Interstitial Mg in diamond cubic Si [Fd-3m] (in its lowest form at each charge) was studied in DD-r2SCAN, where its diagonal component of the isotropic elastic dipole tensor, P_11 = P_22 = P_33 (charge state +1, E_F at VBM, positive for lattice expansion) equals 7.5 eV.